Relaxed structures from a DFT study of P on B's site at the As core of the 30° Shockley partial in BAs (F-43m)

They can include metastable forms and reference structures, such as a clean host or a free molecule. Learned potentials proposed many of the starting structures, and made any amorphous part.

The defect in the dipole's cell (As288B287P, charge -1, net moment 1 μB), relaxed in r2SCAN:
576
Lattice="18.0959 -16.6167 0.8433 17.1672 16.6167 -0.6945 0 0 13.5337" pbc="T T T"
As 10.571 7.972 -0.265
As 22.32 7.942 -0.151
B 12.54 8.649 -0.169
B 24.26 8.65 -0.216
B 14.571 3.102 -0.056
As 14.526 5.176 -0.113
As 20.4 5.179 -0.096
B 16.483 5.864 -0.093
B 22.339 5.879 -0.141
As 16.466 7.937 -0.106
B 18.422 8.624 -0.103
As 12.552 10.728 -0.148
As 18.429 10.696 -0.081
B 14.526 11.403 -0.087
B 20.383 11.381 -0.101
As 18.511 2.413 -0.022
B 20.445 3.111 -0.049
As 14.573 13.476 -0.02
As 20.41 13.454 -0.047
B 16.546 14.168 0.003
As 10.776 -0.384 0.148
B 12.723 0.331 0.09
B 18.597 0.342 0.062
P 7.186 0.459 0.06
B 10.913 -2.449 0.248
B 22.655 -2.407 0.222
As 24.712 -5.851 0.38
B 9.022 -5.218 0.399
As 8.994 -3.146 0.385
As 26.688 -3.015 0.42
As 7.084 -5.918 0.493
B 26.684 -5.127 0.471
B 5.2 -2.494 0.601
B 28.709 -2.372 0.772
B 3.376 0.37 0.798
As 5.253 -0.416 0.88
As 34.766 -0.355 0.967
B 32.853 0.353 1.016
As 3.565 2.448 1.005
B 5.562 3.167 1.14
As 28.854 -0.294 1.153
As 5.599 5.228 1.188
B 29.116 3.185 1.293
As 29.141 5.233 1.319
B 7.596 5.875 1.329
B 25.253 5.913 1.438
As 25.241 7.961 1.441
B 9.573 8.672 1.393
As 9.633 2.372 1.515
As 27.182 2.522 1.483
As 11.567 5.174 1.501
As 23.323 5.194 1.537
As 13.52 7.948 1.54
As 21.435 2.421 1.643
B 11.604 3.089 1.575
B 23.36 3.128 1.58
As 17.472 5.174 1.608
B 13.532 5.868 1.56
B 19.418 5.864 1.596
As 19.397 7.931 1.585
B 15.485 8.631 1.582
B 21.343 8.619 1.554
As 15.496 10.707 1.606
As 21.34 10.68 1.575
B 17.46 11.394 1.622
As 25.397 -0.293 1.75
B 21.532 0.349 1.727
As 15.577 2.412 1.657
B 17.521 3.104 1.656
As 17.499 13.469 1.682
B 19.458 14.163 1.671
B 17.753 -13.474 1.844
As 13.754 -0.359 1.778
As 19.6 -0.349 1.758
B 15.681 0.34 1.754
As 15.793 -14.172 1.853
As 17.8 -11.402 1.907
B 19.764 -10.713 1.927
B 15.867 -7.944 1.943
As 15.851 -5.876 1.93
B 17.797 -5.185 1.921
As 11.907 -3.139 1.93
As 17.752 -3.114 1.87
B 13.835 -2.432 1.874
B 19.696 -2.421 1.868
B 9.803 0.304 1.878
B 13.916 -10.697 1.955
As 13.921 -8.635 1.972
As 19.781 -8.638 1.951
B 21.746 -7.949 1.997
As 21.739 -5.87 1.975
B 11.945 -5.207 1.976
B 23.701 -5.17 2.037
As 23.667 -3.091 1.964
B 25.62 -2.356 2.02
As 25.701 -8.647 2.146
B 10.024 -7.978 2.056
As 10.014 -5.927 2.053
As 27.681 -5.847 2.209
B 6.115 -5.259 2.218
B 8.04 -2.543 2.159
B 27.167 0.571 2.17
As 6.118 -3.208 2.269
B 29.667 -5.188 2.376
As 29.707 -3.109 2.449
B 31.71 -2.438 2.524
As 2.392 -0.356 2.491
B 0.467 0.351 2.537
As 8.024 -0.539 2.568
B 6.184 0.32 2.603
As 31.901 -0.353 2.693
B 30.026 0.35 2.774
As 6.524 2.398 2.823
As 30.082 2.453 2.925
B 28.169 5.927 3.029
B 8.572 3.034 3.111
B 26.209 3.287 3.134
As 8.576 5.144 3.069
As 26.209 5.291 3.126
As 10.555 7.956 3.12
B 10.556 5.857 3.156
B 22.344 5.87 3.241
As 22.322 7.931 3.231
B 12.53 8.64 3.217
B 24.268 8.617 3.166
As 12.544 10.726 3.239
As 12.634 2.403 3.304
As 24.327 2.458 3.275
B 14.582 3.105 3.327
B 20.451 3.106 3.333
As 14.531 5.178 3.27
As 20.404 5.175 3.287
B 16.485 5.866 3.291
As 16.466 7.937 3.277
B 18.421 8.624 3.28
As 18.425 10.695 3.303
B 14.521 11.401 3.301
B 20.376 11.381 3.284
As 20.4 13.453 3.342
B 18.611 0.341 3.442
B 24.361 0.369 3.388
As 18.515 2.412 3.36
As 14.564 13.477 3.371
B 16.538 14.168 3.394
As 18.706 -14.175 3.523
B 16.76 -2.424 3.548
As 10.904 -0.388 3.535
As 16.676 -0.352 3.462
As 22.477 -0.336 3.456
B 12.8 0.331 3.462
B 14.85 -13.464 3.572
B 20.686 -13.476 3.554
As 14.882 -11.396 3.626
As 20.737 -11.401 3.623
B 16.833 -10.707 3.609
As 16.844 -8.636 3.631
B 18.798 -7.947 3.638
As 18.785 -5.875 3.623
B 14.868 -5.189 3.62
B 20.739 -5.185 3.647
As 14.824 -3.12 3.572
As 20.695 -3.113 3.587
B 10.939 -2.473 3.634
B 22.641 -2.406 3.609
B 22.711 -10.705 3.705
As 11.003 -8.643 3.735
As 22.733 -8.628 3.713
B 12.945 -7.948 3.674
As 12.928 -5.887 3.662
B 24.709 -7.943 3.803
As 24.714 -5.849 3.765
B 9.055 -5.302 3.777
As 9.047 -3.275 3.774
As 26.702 -3.028 3.798
As 7.096 -5.948 3.876
B 26.69 -5.132 3.853
B 5.173 -2.475 4.001
B 27.228 0.566 3.993
B 28.735 -2.389 4.134
As 5.206 -0.378 4.217
B 3.328 0.353 4.227
As 34.75 -0.355 4.377
As 28.984 -0.316 4.413
B 32.827 0.352 4.426
As 3.545 2.435 4.403
B 5.551 3.116 4.499
B 29.134 3.194 4.641
As 5.596 5.195 4.561
As 27.214 2.515 4.713
As 29.147 5.238 4.69
B 7.583 5.86 4.712
As 25.243 7.955 4.848
B 9.567 8.666 4.778
As 9.649 2.357 4.888
B 11.61 3.089 4.949
As 11.567 5.169 4.881
As 23.321 5.193 4.929
B 13.531 5.865 4.941
B 25.253 5.911 4.851
As 13.519 7.943 4.923
B 21.344 8.617 4.935
As 25.524 -0.278 5.01
As 15.582 2.411 5.042
As 21.431 2.42 5.035
B 17.524 3.104 5.04
B 23.355 3.129 4.971
As 17.473 5.174 4.991
B 19.419 5.863 4.978
As 19.397 7.93 4.966
B 15.484 8.628 4.964
As 15.495 10.702 4.988
As 21.342 10.679 4.954
B 17.457 11.389 5.005
B 15.693 0.34 5.144
B 21.514 0.348 5.134
As 17.495 13.462 5.067
B 19.449 14.159 5.057
As 15.786 -14.173 5.243
B 17.747 -13.474 5.235
As 8.082 -0.58 5.213
As 13.769 -0.361 5.173
As 19.591 -0.35 5.16
B 9.902 0.303 5.197
As 17.797 -11.401 5.293
B 13.92 -10.694 5.334
B 19.761 -10.71 5.316
As 19.78 -8.635 5.337
B 15.868 -7.944 5.327
As 15.851 -5.877 5.314
B 17.797 -5.185 5.305
As 11.919 -3.148 5.322
As 17.751 -3.115 5.255
As 23.68 -3.079 5.344
B 13.844 -2.434 5.26
B 19.694 -2.422 5.255
As 13.923 -8.634 5.354
B 21.745 -7.94 5.386
As 21.74 -5.863 5.362
B 11.951 -5.215 5.365
B 23.707 -5.162 5.419
B 25.645 -2.342 5.384
As 25.696 -8.657 5.529
B 10.03 -7.989 5.454
As 10.024 -5.946 5.454
B 8.072 -2.59 5.47
As 27.675 -5.85 5.595
B 6.12 -5.263 5.59
As 6.129 -3.213 5.631
B 29.658 -5.185 5.765
As 29.692 -3.1 5.844
B 6.325 0.302 5.843
B 31.688 -2.432 5.915
As 2.365 -0.362 5.888
B 0.465 0.349 5.931
As 31.801 -0.34 6.106
B 29.853 0.385 6.194
As 6.553 2.374 6.177
As 30.031 2.467 6.315
As 8.58 5.136 6.445
B 28.179 5.903 6.414
B 8.58 3.026 6.482
B 26.27 3.115 6.508
As 26.244 5.197 6.505
B 10.556 5.853 6.536
As 10.555 7.95 6.502
B 24.263 8.634 6.546
B 22.339 5.874 6.625
As 22.321 7.935 6.614
B 12.529 8.636 6.598
As 12.545 10.72 6.618
B 24.51 0.381 6.737
As 12.629 2.4 6.686
As 18.513 2.413 6.745
As 24.348 2.44 6.651
B 14.579 3.103 6.71
B 20.446 3.109 6.718
As 14.528 5.176 6.653
As 20.401 5.177 6.671
B 16.484 5.864 6.674
As 16.466 7.936 6.66
B 18.421 8.623 6.663
As 18.427 10.694 6.686
B 14.52 11.397 6.68
B 20.38 11.38 6.664
As 14.565 13.472 6.747
As 20.41 13.453 6.717
As 16.677 -0.353 6.849
As 22.557 -0.337 6.818
B 12.773 0.328 6.846
B 18.601 0.341 6.83
B 16.534 14.165 6.771
As 18.705 -14.177 6.911
B 20.679 -13.478 6.943
B 16.762 -2.425 6.933
As 10.855 -0.387 6.907
B 14.826 -13.47 6.961
As 14.873 -11.398 7.012
As 20.735 -11.406 7.008
B 16.828 -10.709 6.995
As 16.842 -8.637 7.017
B 18.798 -7.947 7.024
As 12.931 -5.894 7.049
As 18.786 -5.873 7.008
B 14.869 -5.192 7.006
B 20.742 -5.181 7.032
As 14.827 -3.123 6.958
As 20.7 -3.107 6.97
B 10.933 -2.463 7.01
B 22.654 -2.406 6.99
B 22.712 -10.723 7.08
As 11.005 -8.663 7.123
As 22.734 -8.64 7.093
B 12.945 -7.957 7.06
As 24.71 -5.851 7.149
As 9.03 -3.222 7.147
B 24.707 -7.949 7.186
B 9.046 -5.269 7.155
B 26.683 -5.128 7.239
As 26.687 -3.015 7.188
As 7.095 -5.942 7.253
B 5.196 -2.485 7.36
B 28.707 -2.373 7.54
As 5.299 -0.394 7.49
B 3.378 0.331 7.571
As 34.746 -0.357 7.741
B 32.84 0.353 7.786
As 3.555 2.416 7.774
As 28.853 -0.294 7.921
B 5.561 3.09 7.864
As 5.602 5.175 7.934
B 29.115 3.186 8.062
As 29.14 5.234 8.09
B 7.585 5.851 8.091
B 25.254 5.912 8.206
As 25.242 7.959 8.21
B 9.567 8.662 8.158
As 9.635 2.355 8.264
As 27.181 2.523 8.252
B 11.602 3.085 8.331
B 23.36 3.128 8.347
As 11.564 5.166 8.263
As 23.323 5.194 8.304
B 13.529 5.864 8.324
As 13.517 7.943 8.306
B 15.482 8.628 8.347
B 21.342 8.615 8.318
As 21.341 10.673 8.336
As 15.58 2.412 8.425
As 21.435 2.421 8.411
B 17.522 3.104 8.423
As 17.472 5.173 8.374
B 19.418 5.862 8.363
As 19.396 7.928 8.35
As 15.493 10.704 8.371
B 17.455 11.39 8.387
As 17.494 13.465 8.445
B 19.449 14.156 8.431
As 13.77 -0.36 8.548
As 19.599 -0.349 8.528
As 25.397 -0.293 8.518
B 15.691 0.34 8.523
B 21.531 0.35 8.495
As 15.789 -14.173 8.622
B 17.748 -13.474 8.616
As 17.752 -3.113 8.639
B 13.843 -2.433 8.641
B 19.696 -2.42 8.637
B 9.841 0.301 8.559
As 17.798 -11.403 8.677
B 13.916 -10.697 8.725
B 19.762 -10.715 8.7
As 13.92 -8.635 8.742
As 19.78 -8.64 8.722
B 15.867 -7.944 8.713
As 15.85 -5.876 8.7
As 21.738 -5.872 8.745
B 11.949 -5.21 8.745
B 17.797 -5.184 8.69
As 11.917 -3.143 8.699
As 23.666 -3.091 8.732
B 10.027 -7.983 8.829
B 21.745 -7.952 8.768
As 10.02 -5.937 8.828
B 23.7 -5.171 8.804
B 25.619 -2.356 8.787
As 25.697 -8.663 8.909
B 8.054 -2.585 8.86
As 8.049 -0.569 8.92
B 27.166 0.571 8.939
As 27.678 -5.854 8.975
B 6.121 -5.277 8.965
As 6.123 -3.237 9
B 29.664 -5.192 9.142
As 29.704 -3.112 9.216
B 6.239 0.287 9.189
B 31.707 -2.44 9.292
As 2.388 -0.368 9.252
B 0.462 0.343 9.299
As 31.897 -0.355 9.463
B 30.024 0.349 9.544
As 6.542 2.346 9.555
As 30.081 2.452 9.694
As 8.578 5.132 9.827
B 28.168 5.93 9.802
B 8.574 3.019 9.865
B 26.209 3.289 9.904
As 26.208 5.293 9.897
B 10.556 5.853 9.919
As 10.555 7.952 9.885
B 24.267 8.623 9.934
As 24.327 2.459 10.043
As 14.529 5.176 10.035
B 22.343 5.872 10.009
As 16.464 7.934 10.043
As 22.322 7.933 9.998
B 12.53 8.639 9.983
B 18.417 8.619 10.046
As 12.544 10.724 10.005
B 20.368 11.369 10.045
As 12.63 2.403 10.067
As 18.514 2.413 10.128
B 14.578 3.105 10.092
B 20.45 3.107 10.101
As 20.403 5.175 10.054
B 16.483 5.863 10.056
As 18.422 10.686 10.067
B 14.521 11.4 10.067
As 20.397 13.431 10.087
As 14.566 13.476 10.138
As 16.672 -0.351 10.235
As 22.477 -0.336 10.224
B 12.791 0.332 10.219
B 18.609 0.342 10.214
B 24.361 0.369 10.156
B 16.541 14.165 10.159
As 18.706 -14.185 10.291
B 14.849 -13.464 10.341
B 20.69 -13.495 10.322
As 14.821 -3.117 10.343
B 16.759 -2.422 10.318
As 10.887 -0.378 10.267
As 14.882 -11.396 10.395
As 20.739 -11.419 10.39
B 16.832 -10.707 10.378
As 16.844 -8.636 10.4
B 12.944 -7.945 10.445
B 18.798 -7.947 10.406
As 12.926 -5.883 10.434
As 18.785 -5.875 10.391
B 14.866 -5.186 10.39
B 20.739 -5.185 10.414
As 20.694 -3.113 10.355
B 10.932 -2.461 10.387
B 22.641 -2.406 10.377
B 22.718 -10.742 10.459
As 11.001 -8.638 10.51
As 22.738 -8.65 10.476
As 24.713 -5.854 10.529
B 9.048 -5.284 10.542
As 9.035 -3.25 10.522
B 24.709 -7.951 10.566
As 7.093 -5.941 10.64
B 26.689 -5.136 10.618
As 26.701 -3.03 10.564
B 5.157 -2.516 10.687
As 5.286 -0.471 10.846
B 27.227 0.566 10.763
B 28.734 -2.39 10.902
B 3.392 0.308 10.945
As 34.756 -0.357 11.142
As 28.983 -0.317 11.182
B 32.832 0.35 11.195
As 3.563 2.392 11.158
B 5.561 3.053 11.24
As 5.611 5.166 11.327
B 29.134 3.194 11.409
As 27.213 2.515 11.481
As 29.146 5.238 11.459
B 7.595 5.861 11.473
B 9.57 8.667 11.543
As 9.648 2.366 11.647
As 11.57 5.175 11.646
B 25.251 5.918 11.621
As 25.239 7.966 11.619
As 8.002 -0.528 11.711
B 11.607 3.094 11.714
B 23.355 3.131 11.739
As 23.32 5.197 11.697
B 13.534 5.868 11.707
B 19.418 5.864 11.746
As 13.521 7.946 11.689
As 19.397 7.931 11.733
B 15.486 8.629 11.73
B 21.343 8.621 11.702
As 21.341 10.683 11.718
As 25.523 -0.279 11.777
As 15.575 2.412 11.81
As 21.431 2.422 11.803
B 17.52 3.103 11.807
As 17.471 5.174 11.758
As 15.498 10.703 11.755
B 17.461 11.389 11.77
As 17.506 13.463 11.83
B 19.467 14.154 11.815
As 13.739 -0.357 11.945
As 19.59 -0.349 11.928
B 9.868 0.294 11.918
B 15.675 0.341 11.915
B 21.514 0.349 11.902
As 15.789 -14.175 12.011
B 17.751 -13.478 12.001
As 17.75 -3.114 12.023
B 13.831 -2.429 12.029
B 19.693 -2.421 12.022
As 17.8 -11.405 12.059
B 13.919 -10.694 12.102
B 19.764 -10.714 12.078
As 13.922 -8.633 12.122
As 19.782 -8.638 12.102
B 15.867 -7.943 12.094
B 21.748 -7.949 12.147
As 15.85 -5.875 12.082
As 21.742 -5.868 12.125
B 11.942 -5.202 12.134
B 17.796 -5.184 12.072
As 11.902 -3.133 12.088
As 23.68 -3.08 12.109
B 10.022 -7.971 12.227
As 10.009 -5.918 12.228
B 23.708 -5.165 12.184
B 8.047 -2.524 12.207
B 25.645 -2.343 12.15
As 25.697 -8.657 12.29
As 27.676 -5.849 12.361
B 6.116 -5.246 12.358
As 6.114 -3.19 12.366
B 29.66 -5.184 12.531
As 29.694 -3.1 12.611
As 2.411 -0.367 12.623
B 31.691 -2.432 12.682
B 0.497 0.344 12.687
As 31.806 -0.341 12.873
B 29.856 0.384 12.962
As 6.622 2.571 13.017
As 30.033 2.466 13.082
As 8.621 5.201 13.214
B 28.177 5.906 13.18
B 8.645 3.13 13.259
B 26.269 3.116 13.274
As 26.244 5.199 13.271
B 10.583 5.889 13.305
As 24.348 2.441 13.418
B 24.511 0.381 13.504
As 12.616 2.402 13.456
As 16.669 -0.352 13.615
As 22.558 -0.337 13.584
As 18.717 -14.18 13.673
B 14.828 -13.471 13.726
B 20.692 -13.483 13.693
As 14.82 -3.12 13.724
As 20.701 -3.108 13.735
B 16.757 -2.423 13.7
As 14.874 -11.399 13.778
As 20.741 -11.409 13.767
B 16.829 -10.709 13.76
B 22.717 -10.727 13.841
As 16.843 -8.637 13.782
B 12.943 -7.952 13.825
B 18.799 -7.947 13.788
As 12.926 -5.888 13.814
As 18.787 -5.874 13.773
B 14.866 -5.189 13.772
B 20.743 -5.183 13.795
As 11.002 -8.658 13.888
As 22.737 -8.64 13.854
B 24.71 -7.948 13.949
